Calculated properties

Calculations on monoclinic Rb$_2$Mg$_2$TeO$_6$ (No. 12) with r2SCAN yield a mean Bader basin volume V$_{Bader}$ of Rb of 22.8 Å^3, a mean Bader basin volume V$_{Bader}$ of Mg of 4.8 Å^3, a mean Bader basin volume V$_{Bader}$ of Te of 8.7 Å^3 and a mean Bader basin volume V$_{Bader}$ of O of 15.8 Å^3. With r2SCAN, we obtain for MgWB4 (P6/mmm) a mean Bader basin volume V$_{Bader}$ of Mg of 4.9 Å^3, a mean Bader basin volume V$_{Bader}$ of W of 12.1 Å^3 and a mean Bader basin volume V$_{Bader}$ of B of 9.3 Å^3. Calculations on triclinic Bi$_6$MgO$_4$(PO$_4$)$_4$ (No. 2) with r2SCAN yield a mean Bader basin volume V$_{Bader}$ of Bi of 18.5 Å^3, a mean Bader basin volume V$_{Bader}$ of Mg of 5.5 Å^3, a mean Bader basin volume V$_{Bader}$ of P of 2.8 Å^3 and a mean Bader basin volume V$_{Bader}$ of O of 14.2 Å^3. With r2SCAN, we obtain for M-NdTaO$_4$ a mean Bader basin volume V$_{Bader}$ of Nd of 15.7 Å^3, a mean Bader basin volume V$_{Bader}$ of Ta of 9.7 Å^3 and a mean Bader basin volume V$_{Bader}$ of O of 13.6 Å^3. With r2SCAN, we obtain for Cr23C6-type Co$_{23}$B$_6$ a mean Bader basin volume V$_{Bader}$ of Co of 10.2 Å^3 and a mean Bader basin volume V$_{Bader}$ of B of 7.4 Å^3. Calculations on YVN2 (P63/mmc) with r2SCAN yield a mean Bader basin volume V$_{Bader}$ of Y of 11.7 Å^3, a mean Bader basin volume V$_{Bader}$ of V of 9.1 Å^3 and a mean Bader basin volume V$_{Bader}$ of N of 12.1 Å^3. Calculations on TiAl (Cmcm) with r2SCAN yield a mean Bader basin volume V$_{Bader}$ of Ti of 13.0 Å^3 and a mean Bader basin volume V$_{Bader}$ of Al of 19.7 Å^3. Calculations on rhombohedral BaSrAuI (No. 160) with r²SCAN+rVV10 yield a mean Bader basin volume V$_{Bader}$ of Ba of 30.5 Å^3, a mean Bader basin volume V$_{Bader}$ of Sr of 23.7 Å^3, a mean Bader basin volume V$_{Bader}$ of Au of 46.1 Å^3 and a mean Bader basin volume V$_{Bader}$ of I of 53.8 Å^3.